Simulation summary

polar orthorhombic HfO2 (space group Pca2_1) with 6.25% of the cations replaced by Ba and 12.5% by Nb, no applied stress, Hf26Nb4Ba2O64 quasirandom supercell (one configuration), homogeneous reversal via polar-spacer layer interchange by LDA (remark: the same calculation in r2SCAN+rVV10 missed its lab check; real films switch at far lower fields) => intrinsic coercive field from the maximum slope of the switching path, forward 16.1 MV/cm, intrinsic coercive field from max. dE/dP along the path, backward switching 17.4 MV/cm
defect complex of N_O and H near the interface of amorphous HfO2 on amorphous In2O3, at a depth of 0.6 Å in amorphous In2O3 from interface 1 by HISS (remark: one site in one model; a metastable level in HSE06; the glass itself may hold the carrier; the passivant doesn't stay bonded at the defect; its depth differs with its charge; the same calculation in HSE06 missed its lab check) => ε(+1/0) − E_VBM, a-In2O3 2.11 eV
reaction W((CH3)3CN)* → W(CH3C(CH2)(CH3)N)* + H* on W(110) by rev-vdW-DF2 (remark: this method missed its lab check; a bond is so stretched that an adsorbate may be little more than its pieces; a ligand is bound by another atom than usual; the barrier may be too low, as DFT didn't follow the whole path) => activation energy from the adsorbed reactant 0.68 eV
Ca on W's site in free-standing monolayer 2H-WSe2 by HSE06 (remark: a lower bound, as the guest's own compounds aren't counted; not checked against measurements) => E_form of the neutral defect, W-rich, Ca reference: fcc bulk 2.21 eV, E_form of the neutral defect, Se-rich, Ca reference: fcc bulk 0.27 eV
glassy InGaZnO4, Ga atom (bonded to 4 O; 3.73 Å from the defect) at interstitial H (charge +1; as a hydroxyl; nearest metals Ga at 2.6 Å, In at 2.7 Å, In at 2.7 Å, Ga at 3.0 Å and Zn at 3.4 Å) by r²SCAN (remark: not checked against measurements; a learned potential made the glass; includes a lasting rearrangement of the glass; without the cell's charged background, about 0.2 eV higher per unit of positive charge; with the core hole its sign may differ) => initial-state Ga 1s binding energy relative to the average for gallium in the defect-free film -0.20 eV, initial-state ΔBE(Ga 1s) vs. the same atom without the defect -0.07 eV
m-hafnium oxide, Zr–La complex (Zr_Hf–La_Hf), charge 0, spin 1/2, about C1 symmetry, nucleus: Hf with 7 O at 2.03 to 2.22 Å, 3.12 Å from the atom with the most spin by HSE06 => Voronoi spin population of the atom -0.004 electrons, integrated d spin density inside the atomic PAW sphere -0.003 electrons
the reaction Hf(N(CH3)2)3(NH2)(Cp)* → Hf(N(CH3)2)2(NH2)(Cp)* + N(CH3)2* on Hf/N-terminated HfN(100) by rev-vdW-DF2 => d(Hf–N) at the transition state for the bond being cleaved 3.85 Å, absolute value of the transition-state imaginary frequency, frozen slab 140 cm^-1, q_ads(TS), net Bader charge -1.23 e, zero-point energy contribution to the forward activation barrier -0.06 eV
SnF4 (001), reaction Sn(acnac)3* + F* → Sn vacancy + SnF(acnac)3(g) (acnac = 4-iminopent-2-en-2-olate) at a top Sn atom (originally bonded to 6 F), 1.65 nm² supercell by ωB97M-V//r2SCAN+rVV10 (remark: not checked against measurements; a state may be metastable) => etch product desorption energy 5.17 eV